rhombohedral GeBi2Te4 (R3m) by LDA (remark: doubtful: the gap is so narrow that the bands may be inverted) -> hole effective mass (harmonic mean over directions) 0.213 mₑ
tetragonal CuAl2PSe2 (I-4m2) by PBEsol -> hole effective mass (harmonic mean over directions) 0.409 mₑ, Voigt–Reuss–Hill shear modulus 33.04 GPa, E_VRH 86.87 GPa, C11 133.2 GPa, C12 39.94 GPa
rhombohedral Ba2SrCa3As6 (R32) by HISS -> hole effective mass (harmonic mean over directions) 0.617 mₑ, mixing enthalpy with respect to P-6m2 BaCaAs2 and P-6m2 SrCaAs2 6.400 meV atom⁻¹
orthorhombic SrCaHgF6 (Imm2) by TASK (remark: doubtful) -> hole effective mass (harmonic mean over directions) 3.831 mₑ
Cs3RbCa4As2Sb2 (I4mm) by r²SCAN+SOC (remark: doubtful) -> hole effective mass (harmonic mean over directions) 1.471 mₑ
Pb2Sn2SeSTe2 (Pm) by r²SCAN (remark: doubtful) -> hole effective mass (harmonic mean over directions) 0.108 mₑ
orthorhombic SrCa2SSe2 (Immm) by r²SCAN+D3(BJ) -> hole effective mass (harmonic mean over directions) 0.506 mₑ
tetragonal ordered K0.5Na0.5ZnP (P4mm) by PBEsol (remark: doubtful) -> hole effective mass (harmonic mean over directions) 0.477 mₑ
orthorhombic MgThN2 (Pmmn) by r²SCAN -> hole effective mass (harmonic mean over directions) 1.275 mₑ
Al4PAs2Sb (I-4) by r²SCAN -> hole effective mass (harmonic mean over directions) 0.284 mₑ, highest Γ-point phonon frequency of the simulation cell 392.4 cm^-1
tetragonal Na2SeI4 (I4/mmm) by optB88-vdW -> hole effective mass (harmonic mean over directions) 1.539 mₑ
hexagonal ordered Na0.5Li0.5O (P-6m2) by LDA -> hole effective mass (harmonic mean over directions) 2.237 mₑ, C11 22.51 GPa, C12 198.2 GPa, C13 -5.22 GPa, C33 187.9 GPa